Simulation summary

Task: estimate the DFT-LDA result for the (0001) β-germanium nitride surface [P6_3/m, hexagonal] (7.7 Å thick layer).
Answer: theoretical energy band gap 0.82 eV

Q: What does DFT (PBE) give for Si2SnGe [P-4m2]?
A: The theoretical occupied-unoccupied gap is 0.098 eV.

Q: What does WC give for the (11-20) ordered In0.5Ga0.5N surface [P3m1, trigonal] (5.0 Å thick layer) (remark: doubtful: it includes the strain energy of another functional's geometry)?
A: The surface energy is 1.53 J m-2.

Q: What does rVV10 give for a two-dimensional (2D) nanosheet of SnCuO2 (tin copper oxide) [P4mm, tetragonal] (3L) (remark: doubtful)?
A: The DOS at EF is 0.262 states/eV per atom.

Task: estimate the DFT (PBE) result for the (10-10) surface of Ta2NbN3 (tantalum niobium nitride) [P-62m, hexagonal] (4.5 Å thick layer) (remark: doubtful: it includes the strain energy of another functional's geometry).
Answer: surface energy 3.39 J m-2

Task: estimate the DFT (PBEsol) result for the (001) pyrite-type platinum diphosphide surface [Pa-3, cubic] (5.7 Å thick layer).
Answer: mean NN distance 2.207 Å, distance between the top and bottom atomic planes of the slab 3.918 Å and shortest interatomic contact 2.150 Å

Task: estimate the DFT (PBEsol) result for As substituting for S in a sheet of PtSSe (8.33% As).
Answer: average DOS within approximately ±0.4 eV of the Fermi level 0.299 states/eV per atom

Task: estimate the MACE-MPA-0 (machine-learned potential) result for W2TiMoSi8 (tungsten titanium molybdenum silicide) [P-1, triclinic].
Answer: polycrystalline shear modulus in the Voigt-Reuss-Hill approximation 167.0 GPa, Hill-averaged Young's modulus 406.4 GPa, highest zone-center phonon frequency of the computed cell 385.8 cm^-1 and ΔE_mix vs. C2/m WMoSi4 and C2/m WTiSi4 -15.51 meV atom⁻¹

Task: estimate the HSE06@PBE result for the (100) ferroelectric sodium nitrite surface (5.3 Å thick layer).
Answer: theoretical energy band gap 4.25 eV
As measured, bulk NaNO2 (Imm2) has an optical gap of 3.14 eV (293 K).

Q: What does DFT (PBEsol) give for an As-on-Sn substitution (As_Sn) in Au-Sn compound AuSn4 [C2/c, monoclinic] (substitution level 1/24)?
A: The ΔE_sub is 0.35 eV.

Task: estimate the PET-MAD-S 1.6 (machine-learned potential) result for the (11-20) surface of GaVC2 (gallium vanadium carbide) [P6_3mc, hexagonal] (8.2 Å thick layer).
Answer: surface energy 1.95 J m-2

Q: What does DFT (PBEsol) give for NbSiC2 [R3m]?
A: The average DOS within approximately ±0.4 eV of the Fermi level is 0.401 states/eV per atom.

Q: What does PBE+D3(BJ) give for the (11-20) ordered Mg0.25Zn0.75O surface [P3m1, trigonal] (6.5 Å thick layer)?
A: The conduction band minimum below the vacuum level is 3.60 eV.

Q: What does r2SCAN+D3(BJ) give for VMo3S8 (vanadium molybdenum sulfide) [Pm, monoclinic]?
A: The ΔEf is -0.91 eV atom⁻¹.

Task: estimate the DFT (PBEsol) result for a neutral P vacancy (V_P) (next to 4 Al) in ordered In0.5Al0.5P [P-4m2, tetragonal] (vs. pure elements, 32 atoms/cell).
Answer: formation energy 4.06 eV

Task: estimate the DFT (PBE) result for the (010) ordered Ga0.5Al0.5Sb surface [Cm, monoclinic] (8.4 Å thick layer) (remark: doubtful).
Answer: average DOS within approximately ±0.2 eV of the Fermi level 0.406 states/eV per atom

Task: estimate the r2SCAN meta-GGA result for the (100) surface of TaW [Cmmm] (11.2 Å film).
Answer: surface energy 3.72 J m-2

Task: estimate the PET-OMat-S+D3(BJ) (machine-learned potential) result for Sb6Se2Te7 [C2/m].
Answer: volume per atom 30.6 Å³ per atom

Q: What does DFT (PBE) give for the (11-20) ordered Mg0.5Hg0.25Zn0.25Te surface [R3m, rhombohedral] (6.9 Å thick layer)?
A: The conduction band minimum below the vacuum level is 3.77 eV.

Task: estimate the HSE03 result for a neutral As vacancy (V_As) (next to 2 Ga and 2 In) in In2GaPAs2 [Imm2, orthorhombic] (30 atoms/cell) (remark: doubtful: the step to a band edge, which was taken from another method's bands, may not hold here).
Answer: theoretical occupied-unoccupied gap 0.000 eV

Task: estimate the DFT (PBEsol) result for an As-on-S substitution (As_S) (4-fold site) in a sheet of hafnium trisulfide (8.33% As-doped).
Answer: vacuum work function 5.49 eV

Task: estimate the DFT (PBEsol) result for L12 PdAu3.
Answer: average DOS within approximately ±0.4 eV of the Fermi level 0.372 states/eV per atom, Drude ħω_p (rms average over x, y and z) 7.243 eV, direction-averaged resistivity scaling figure of merit (ρ0λ) 9.479 10⁻¹⁶ Ω m² and ΔE_mix vs. Fm-3m Pd and Fm-3m Au -76.03 meV atom⁻¹

Q: What does DFT (PBEsol) give for the (10-10) LiSbTe2 surface [P-3m1, trigonal] (3.7 Å thick layer)?
A: The mean NN distance is 2.919 Å, the distance between the top and bottom atomic planes of the slab is 2.042 Å and the shortest interatomic contact is 2.902 Å.

Task: estimate the r2SCAN+rVV10 result for NbWSe4 [P-3m1].
Answer: average DOS within approximately ±0.4 eV of the Fermi level 0.378 states/eV per atom

Q: What does r2SCAN meta-GGA give for Ge2N2O [Cmc21]?
A: The electron band mass is 0.32 mₑ.

Task: estimate the DFT (PBE) result for Ga2Te3 [Cc].
Answer: shortest interatomic contact 2.593 Å

Task: estimate the r2SCAN+rVV10 result for InGa2Se2S [Cm, monoclinic].
Answer: reciprocal of the direction-averaged inverse hole effective mass 0.286 mₑ

Q: What does SevenNet-l3i5 (machine-learned potential) give for a neutral Sn vacancy (V_Sn) in ordered Sn0.25Si0.75C [P-43m, cubic] (vs. pure elements, 64 atoms/cell)?
A: The formation energy is 4.68 eV.

Q: What does r2SCAN meta-GGA give for Pb substituting for Ca in Ca2NiH4 [Cmmm] (1 in 8) (remark: doubtful: it includes the strain energy of another functional's geometry)?
A: The ΔE_sub is 1.30 eV.

Task: estimate the DFT-LDA result for a two-dimensional (2D) nanosheet of TaHfSe4 (tantalum hafnium selenide) [P2/m, monoclinic] (1-layer).
Answer: average DOS within approximately ±0.2 eV of the Fermi level 0.372 states/eV per atom

Q: What does DFT (PBEsol) give for ordered PtS0.75Se0.75Te0.5 [Pm, monoclinic]?
A: The ΔEf is -0.38 eV atom⁻¹.

Q: What does DFT (PBEsol) give for the (010) ordered In0.8Al0.2P0.8Sb0.2 surface [Cm, monoclinic] (4.2 Å thick layer) (remark: doubtful: it includes the strain energy of another functional's geometry)?
A: The surface energy is 0.55 J m-2.